Simulation summary

r2SCAN meta-GGA run on Rh-site Ni at the [1-10] symmetric tilt Σ3 (111) grain boundary in CsCl-type RhAl, replacing Rh at the most open boundary site, coverage of one solute atom per 0.61 nm² (remark: not checked against measurements) finished: E_seg vs. substitutional solute in bulk RhAl (E_seg < 0: segregation favored) = 0.14 eV
ωB97M-V//ωB97X-D3(BJ) run on gas-phase reaction e + CuO → Cu⁺ + O + 2e (remark: not checked against measurements) finished: thermodynamic energy threshold E_thr at 0 K = 10.54 eV
r²SCAN ΔSCF on r²SCAN+rVV10 geometries run on α-cristobalite SiO2(101) with 4.9 Q³ silanols/nm², C atom (in C13H17Hf; bonded to H, 2 C and Hf; one of 8 alike) of the adsorbed product of the step O-H* + Hf(MeCp)2Me(OMe) → O-Hf(MeCp)2Me* + MeOH, adsorbed at a surface density of 0.61 × 10¹⁴ per cm² (remark: its lab check passed, but had no case like this; the product may have lower forms) finished: C 1s BE (vs. E_vac of the adsorbate-free surface, one-point calibration to experiment) = 290.01 eV
LAK on r²SCAN geometries run on a-In–Ga–Zn–O with cation ratio In:Ga:Zn = 2:2:1, O atom (bonded to 2 In and 2 Zn; 2.88 Å from the defect) at interstitial H (charge -1; as a hydroxyl; nearest metals Zn at 2.5 Å, In at 2.7 Å, Zn at 2.7 Å, In at 3.0 Å and Ga at 3.1 Å) (remark: such values missed their lab check; a learned potential made the glass; metals trap two of the electrons, and in HSE06 such forms are almost never as stable as charge +1) finished: ¹⁷O quadrupolar coupling constant C_Q = 2.43 MHz
PBE0-D3(BJ) on r²SCAN+rVV10 geometries run on amorphous ZrSiO4, reaction Zr-O + H2O → Zr-OH + H-O of one molecule with one Zr-O bond, mean over 3 typical bonds (remark: barely checked against measurements; a learned potential made the glass; probably about 0.2 eV too low, to judge by coupled cluster on molecules; the search is unsure in glasses with a metal; at some sites the attacked bond doesn't fully break; at some sites a higher saddle may lie on the way; at some sites it includes a lasting rearrangement of the glass) finished: TS energy (relative to the isolated molecule and bare glass) = 1.28 eV
rev-vdW-DF2 run on RhF6* → RhF5* + F* step on the Si-terminated RhSi(011) slab (MnP prototype, axes b < a < c) (remark: this method missed its lab check; it probably has a faster way to split) finished: forward activation barrier from the adsorbed reactant = 0.21 eV, apparent activation barrier, referenced to the gas-phase reactant = -6.07 eV
rev-vdW-DF2 run on dissociation of adsorbed CH3CHCH into adsorbed CH3CCH and H on Ir(111) finished: length of the breaking C-H bond in the transition state = 1.34 Å, transition-state imaginary-mode wavenumber with immobile slab atoms, sign dropped = 187 cm^-1, q_Bader(ads) at the TS = -0.18 e, zero-point energy correction to the forward activation energy = -0.10 eV
PBEsol on HSE06 geometries run on diamond cubic Si [Fd-3m], Sc on Si's site, charge 0, spin 1/2, about Cs symmetry, nucleus: Si with 4 Si at 2.35 to 2.36 Å, 3.39 Å from the atom with the most spin, mean of 3 alike (remark: sensitive to the k-mesh; rough, as it's sensitive to the k-mesh; the isotropic part lacks core polarization) finished: ²⁹Si isotropic hf coupling (Axx + Ayy + Azz)/3 = -10.2 MHz, ²⁹Si anisotropic HFCC A_aniso (A∥ = A_iso + 2A_aniso) = -2.70 MHz
r2SCAN meta-GGA run on θ-CuAl2 (101)[010] STGB containing Ru substituted for Al, GB solute coverage = 4.34 atoms nm⁻² (remark: a lower structure of the clean boundary exists) finished: d_min(Ru-Al) = 2.45 Å, d_min(Ru-Cu) = 2.57 Å, net Bader charge of the Ru solute atom = -2.80 e, Δδn (normal expansion, relative to clean GB) = 0.17 Å
r²SCAN on r²SCAN+rVV10 geometries run on Mo(110) surface with a 1/2 ML (2×1) oxygen overlayer in threefold sites, reacted ZrCp(NMe2)3 (split into C9H17N2Zr (on Mo and O) and C2H6N (on Mo)), adsorbed at a surface density of 0.89 × 10¹⁴ per cm² (remark: other products may be lower) finished: work function of the adsorbate-covered surface = 3.51 eV
ωB97M-V/C-PCM//B3LYP-D4 run on the aqueous cleavage of the Si-Cl bond of SiH(SiH3)2-Cl (a cluster model of silicon after a halogen's etch) by HF, 3 further explicit waters, etchant at 1 mol/L, associative path (remark: this method missed its lab check) finished: largest free energy barrier at 25 °C measured from the reactants or any preceding minimum = 36.8 kJ mol⁻¹, log₁₀(k_TST/s⁻¹) per bond (25 °C, [etchant] = 1 M) = 6.3
PBEsol + non-self-consistent spin-orbit coupling on rescaled r²SCAN geometries run on Nb [Im-3m], free-standing 1.52 nm diameter [100] nanowire, 33 atoms per repeat, 300 K, current along the wire (remark: not checked against measurements; functionals differ widely on its moments; its moments gain little, and may vanish with more k-points; the k-mesh may miscount a channel) finished: ballistic conductance Gb with EF shifted by -0.2 eV = 27.6 G₀, ballistic conductance Gb with EF shifted by -0.1 eV = 24.7 G₀, ballistic conductance Gb with EF shifted by +0.1 eV = 22.7 G₀, ballistic conductance Gb with EF shifted by +0.2 eV = 23.0 G₀
r²SCAN with semicore states run on low-density amorphous structure of InGaZnO4 at 5.24 grams per cubic centimetre, 96 O atoms, defect-free, melt-quenched sample 3 (remark: such values missed their lab check; a learned potential made the glass) finished: overall mean magnitude of the ¹⁷O NMR quadrupolar coupling C_Q = 4.03 MHz, mean absolute value of C_Q (e²qQ/h) for ¹⁷O at the 63 sites bound to 3 metal centres = 4.71 MHz, mean absolute value of C_Q (e²qQ/h) for ¹⁷O at the 32 sites bound to 4 metal centres = 2.65 MHz
optB88-vdW//rev-vdW-DF2 run on SiH4* + Cl* → SiH3* + HCl* on the Si-terminated (10-11) surface of hexagonal MoSi2 (remark: not checked against measurements) finished: reaction energy with each species adsorbed separately = 0.66 eV
scalar-relativistic r²SCAN run on two-atom system of uncharged Ir and Pt in free space, lowest-lying state found, rV(r)/(Z_1Z_2) in atomic units (remark: not checked against measurements) finished: screening function χ at an internuclear separation of 0.45 Å = 0.0409, screening function χ at an internuclear separation of 0.5 Å = 0.0317, screening function χ at an internuclear separation of 0.6 Å = 0.0195, screening function χ at an internuclear separation of 0.7 Å = 0.0125, screening function χ at an internuclear separation of 0.8 Å = 0.00825, screening function χ at an internuclear separation of 0.9 Å = 0.00548
detailed balance with unit sticking on rev-vdW-DF2 run on Ru(EtCp)2 adsorbed on Ru/Si-terminated CsCl-type RuSi(110) (remark: this method missed its lab check on binding energies) finished: log10 of the desorption rate constant in s⁻¹ at 200 °C = 8.4, log10 of the desorption rate constant in s⁻¹ at 300 °C = 10.0, log10 of the desorption rate constant in s⁻¹ at 400 °C = 11.0
transition-state theory on r²SCAN+rVV10 run on clean tungsten (110) surface, tetrakis(dimethylamido)hafnium adsorbed on a full inhibitor layer of methanesulfonic acid (bound by MeSO3H → CH3SO3* + ½ H2; 6.1 per nm²), less one molecule per cell,, simulation cell cross-section 1.48 nm² (remark: not checked against measurements; its electronic state is in doubt; with estimated vibrations) finished: activation energy for molecular desorption from the Arrhenius equation at 250 °C = 0.70 eV, log10 of the frequency factor for molecular desorption in s⁻¹ at 250 °C = 19.1, base-10 logarithm of the rate constant for desorption of the intact molecule in s⁻¹ at 150 °C = 10.8, base-10 logarithm of the rate constant for desorption of the intact molecule in s⁻¹ at 250 °C = 12.4
r2SCAN meta-GGA run on AlPt [No. 198], free-standing 1.03 nm thick (110) film, 18 atomic planes, both surfaces truncated at the Al plane 0.65 Å above the next Al/Pt plane (remark: not checked against measurements) finished: per-atom excess energy E_exc vs. bulk (0 K) = 0.332 eV/atom, excess energy normalized by the nominal surface area at 0 K = 1.90 J/m²
CCSD(T)//PBE0-D3(BJ) run on gas-phase reaction TiEtCl3 → TiHCl3 + C2H4 (remark: not checked against measurements; the saddle lies below the separated products) finished: ΔH‡ (298 K), one step = 138.5 kJ mol⁻¹
DFT (PBEsol) run on fcc Cu(111) / ~15 Å melt-quenched TiN / fcc Cu(111) junction, lowest-energy pick from 3 small samples, bottom up, close-packed rows parallel, leads twinned with respect to each other (remark: the same calculation in r2SCAN missed its lab check; a learned potential made the glass; the film is partly ordered) finished: W_sep,rigid at the weakest cut = 2.61 J/m², relaxed work of separation at the weakest rigid cut = 2.11 J/m², rigid W_sep between the lower Cu and the TiN = 2.61 J/m², unrelaxed work of separation of the TiN/upper Cu interface = 2.73 J/m²
ωB97M-V/SMD//B3LYP-D4 with 12 explicit outer waters run on aqueous complexation reaction Ru(HO2)2(H2O)4⁺ + HO2⁻ = Ru(HO2)3(H2O)3⁰ + H2O, ligand, in any protonation state: peroxide (remark: this method missed its lab check; the method's mean absolute error on like measurements is 1.8 log units) finished: log stability constant (log₁₀ K) at 25 °C = 6.2, standard free energy of reaction (ΔG°_r, 25 °C) = -35.3 kJ mol⁻¹
r2SCAN meta-GGA run on AlN [No. 186], ordered alloy with Sc on 1 of 8 Al sites, wurtzite, charge-neutral Al7ScN8 supercell, space group P3m1, (10-10)[-12-10] shear, other stress components relaxed finished: relative change in shear-plane spacing at 1.4% shear strain = 0.0 %, relative change in shear-plane spacing at 3.5% shear strain = 0.1 %, relative change in shear-plane spacing at 7% shear strain = 0.5 %, relative change in shear-plane spacing at 10.5% shear strain = 1.1 %, relative change in shear-plane spacing at 14% shear strain = 1.7 %, relative change in shear-plane spacing at 17.5% shear strain = 2.4 %
r2SCAN meta-GGA run on N-segregated Mo(110)/TiN(001) coincidence interface, most stable site, solute coverage 1 atom per 0.84 nm², 12:10 coincidence cell, 26.2° rotation, TiN strained -1.9% and -4.1% (remark: an idealized interface, with no sites tried inside the TiN) finished: nearest Mo neighbor distance of the N solute = 2.02 Å, nearest Ti neighbor distance of the N solute = 2.08 Å, net Bader charge of the N solute = -1.54 e, Voronoi volume VV of solute N = 10.3 Å^3
HSE06 hybrid DFT run on B3 AlSb, Hf substituting for Al (Hf_{Al}), μi = μi(pure element) for every species (remark: a hybrid suits this metal reservoir poorly; not checked against measurements) finished: defect formation energy at mid-gap = 1.62 eV, stable charge state q at midgap EF = 1 e, formation energy at the VBM for charge state +1 = 0.74 eV, formation energy at the VBM for charge state 0 = 1.81 eV, formation energy at the VBM for charge state -1 = 3.41 eV